Calculations on CaCuBN (P4/nmm) with DFT-r2SCAN yield a plasma frequency ω$_{p}$ of 4.23 eV, a √⟨v_F²⟩ of 6.04 ×10⁵ m/s, a ρ·λ of 17.4 ×10⁻¹⁶ Ω m², a lowest Drude plasma frequency of 2.09 eV, a maximum plasma energy ħω_p of 4.96 eV and a best-axis ρλ of 12.9 ×10⁻¹⁶ Ω m².
With DFT-r2SCAN, we obtain for IrZnIn (Pmmm) a plasma frequency ω$_{p}$ of 6.76 eV, a √⟨v_F²⟩ of 11.1 ×10⁵ m/s, a ρ·λ of 12.1 ×10⁻¹⁶ Ω m², a lowest Drude plasma frequency of 5.61 eV, a maximum plasma energy ħω_p of 7.44 eV and a best-axis ρλ of 10.7 ×10⁻¹⁶ Ω m².